crystal	symmetry	case	functional	remark	result
CdSnSe2	P4/mmm	-	HSE	-	DOS within ~0.2 eV of E$_{F}$ 0.140 states/eV per atom
TaNb$_{5}$As$_{2}$P$_{4}$	Imm2	-3% (001) biaxial strain	PET-OMAD-S (machine-learned potential)	-	energy relative to the unstrained structure 28.50 meV atom⁻¹; average in-plane stress (tensile positive) -9.622 GPa
CaMnCr$_{4}$Se$_{8}$	F$\bar{4}$3m	[111] axis strained uniaxially by +0.5%	GGA-PBEsol	-	calculated energy band gap 0.60 eV
NbPt$_{2}$	Immm	[010] axis strained uniaxially by +1%	r²SCAN+SOC	-	DOS within ~0.2 eV of E$_{F}$ 0.527 states/eV per atom; average electron speed at the Fermi level 6.196 10⁵ m/s; energy relative to the unstrained structure 1.122 meV atom⁻¹; axial stress under uniaxial loading (tensile positive) 2.168 GPa
TiMo$_{3}$Ru$_{4}$	P$\bar{6}$m2	-	GGA-PBEsol	-	average volume per atom 14.3 Å^3/atom
GeTeSe	P3m1	-	GGA-PBEsol	-	average volume per atom 23.6 Å^3/atom
K$_{2}$CaCdSb$_{2}$	P$\bar{4}$m2	-	r²SCAN+rVV10	doubtful: it includes the strain energy of another functional's geometry	ΔH$_{f}$ -0.78 eV atom⁻¹
In4Se3S	R3m	+0.5% uniaxial strain along [11-20]	HSE06+D3(BJ)	-	lowest zone-centre optic mode frequency (negative when imaginary) 22.66 cm-1
ScIrGa$_{2}$	Cmcm	at p = 6 GPa	PET-OMat-S (machine-learned potential)	without LO-TO splitting	top zone-centre optical mode 242 cm-1
MgZrIrIn	F$\bar{4}$3m	-	GGA-PBEsol	-	average volume per atom 17.6 Å^3/atom
CaMg$_{5}$Bi$_{4}$	P$\bar{3}$m1	-	r²SCAN	-	orientationally averaged effective hole mass (harmonic average) 0.112 m_e
dehydroxylated pyrophyllite (Al$_{2}$Si$_{4}$O$_{11}$)	-	-	HSE06+D3(BJ)	-	calculated smallest valence-to-conduction band gap at the same k-point 6.181 eV
TaNb$_{3}$Co$_{4}$Ge$_{4}$	P$\bar{4}$3m	-	OFR2	-	CBM effective mass 0.26 m_e
CoSi	Pnma	-1.2% biaxial strain in the (001) plane	MACE-MPA-0 (machine-learned potential)	-	energy relative to the unstrained structure 3.183 meV atom⁻¹; average in-plane stress (tensile positive) -3.729 GPa
TiAl3-type TaPd$_{3}$	-	[100] axis strained uniaxially by +2.4%	r²SCAN	-	DOS within ~0.2 eV of E$_{F}$ 0.347 states/eV per atom; average electron speed at the Fermi level 5.509 10⁵ m/s; energy relative to the unstrained structure 4.261 meV atom⁻¹; axial stress under uniaxial loading (tensile positive) 3.725 GPa
MgCuN	P4$_{2}$/mmc	-	sX-LDA	-	calculated smallest valence-to-conduction band gap at the same k-point 0.993 eV